{"compound": "Ir3Ti3GeSi2", "space_group": "P-62m, No. 189", "system": "pressure: 12 GPa", "method": "PBEsol", "density of states within about 0.2 eV of the Fermi energy [states/eV per atom]": 0.665}